Calculated properties

DFT-LDA run on HfCoAl [P-62m], (10-10) surface, 5.9 Å film finished: workfunction = 3.43 eV
DFT (PBEsol) run on tetragonal TiIrCoAl [P4mm, no. 99], (110)-oriented surface, 10.6 Å film finished: workfunction = 4.60 eV
rev-vdW-DF2 run on Pt7SnSb2 [I4/mmm], (100) surface, 5.9 Å film finished: workfunction = 4.80 eV
DFT (r2SCAN) run on Ca2In2Bi3, (001) film, about 10 Å thick ({0001} on the underlying hexagonal axes) finished: workfunction = 4.14 eV
r²SCAN+SOC run on cubic YScInAl [F4̄3m, no. 216], (110)-oriented surface, 12.5 Å film finished: workfunction = 3.68 eV
DFT (r2SCAN) run on tetragonal MgHf₂Zr [P4mm, no. 99], (110)-oriented surface, 10.9 Å film finished: workfunction = 3.81 eV
DFT (PBEsol) run on ScHfIrCu [F-43m], (110) surface, 6.8 Å film finished: workfunction = 3.88 eV
HSE12s run on orthorhombic Sc₄ZrN₅ [Immm, no. 71], (010)-oriented surface, 6.7 Å film (remark: doubtful) finished: workfunction = 1.94 eV